DFT results

HSE06+rVV10 on r2SCAN+rVV10 geometries gives one Sr adatom on freestanding monolayer h-BN with a ring vacancy of six atoms (remark: the same calculation in r2SCAN+rVV10 missed its lab check) a maximum binding energy over all sites, relative to the free atom (positive = bound) of 6.09 eV and an energy at the global minimum site vs. adatom on the pristine sheet of -5.85 eV.
LDA gives polar orthorhombic (Pca21) ZrO2 with Gd on 6.25% of the cation sites and compensating vacancies on 1.56% of the O sites ((001) film at -2% biaxial strain, one quasi-random Zr30Gd2O63 cell, single domain, axis 1 the long one and 3 along the polarization as counted from fluorite) (remark: not checked against measurements; the polar phase is strongly distorted) a piezoelectric stress constant e31 of 7.65 C/m2, a piezoelectric stress constant e32 of -2.26 C/m2, a piezoelectric stress constant e15 of 0.43 C/m2 and a piezoelectric stress constant e24 of 1.39 C/m2.
r2SCAN with half a core hole gives an O atom (neighbours Ga at 1.81 Å (which has 4 O), Zn at 1.92 Å (4 O), In at 2.11 Å (5 O); 2.8 Å from the defect) at an O vacancy (charge 0; the missing O was bonded to 2 In, 1 Ga and 1 Zn; nearest metals Ga at 1.8 Å, In at 2.1 Å, In at 2.1 Å, Zn at 2.5 Å and Ga at 3.5 Å) in amorphous In-Ga-Zn oxide (In:Ga:Zn = 5:1:3) (1 eV broadening, energy scale calibrated to ZnO's measured peak) (remark: such values missed their lab check; a learned potential made the glass) a rising-edge energy at 0.25 Mb in the O K-edge absorption spectrum of 531.59 eV, a centroid energy of the O K-edge absorption spectrum between 528 and 548 eV of 538.94 eV, an O K-edge NEXAFS peak position (1st of 3) of 532.7 eV, an energy of the 2nd of 3 maxima in the oxygen K-edge X-ray absorption spectrum of 537.4 eV and an O K-edge photoabsorption peak location (no. 3 of 3) of 542.8 eV.
RPBE predicts that a vacancy adjacent to a titanium substitutional in Rh (in the lowest form on its migration path) (remark: a rival form or path lies close; the same calculation in PBEsol missed its lab check) has a defect relaxation volume of -3.7 Å3.
RPBE gives fluorine hopping between interstitial positions in rock-salt TiC (path: the lowest for long-range travel) (remark: a rival form or path lies close; not checked against measurements) a lowest eigenvalue of the saddle-point elastic dipole tensor relative to the orientation-averaged ground state (positive for lattice expansion) of -6.8 eV, a ΔP2 (ΔP1 ≤ ΔP2 ≤ ΔP3), principal values of the saddle-point elastic dipole minus the orientation-averaged ground-state dipole, positive = expansive of 8.9 eV and a highest principal value of the activation elastic dipole tensor (saddle point minus orientation-averaged ground state, positive for expansion) of 9.9 eV.
optB88-vdW//rev-vdW-DF2 gives CH2NCH* dissociation to CH2NC* + H* at the (111) surface of copper (remark: not checked against measurements) a ΔE of reaction with adsorbates at infinite separation of 0.10 eV.
rev-vdW-DF2 gives Ru in place of one Al atom in the top plane of the Al/Co-terminated CoAl(110) surface (remark: this method missed its lab check on pure metals; magnetic, but relaxed without spin) a Ru_Al defect formation energy with chemical potentials from solid Ru and solid Al of 2.16 eV.
LAK on r2SCAN geometries predicts that an O atom (bonded to 2 In, 1 Ga and 1 Zn; 3.19 Å from the defect) at an O vacancy (charge +2; the missing O was bonded to 2 In, 1 Ga and 1 Zn; nearest metals Zn at 1.8 Å, Ga at 2.5 Å, In at 2.6 Å, In at 2.7 Å and Zn at 3.5 Å) in amorphous mixed oxide of indium, gallium and zinc in the atomic proportions 4:2:3 (remark: such values missed their lab check; a learned potential made the glass; the structure isn't a minimum in HSE06) has a ¹⁷O quadrupolar coupling constant C_Q of -1.44 MHz.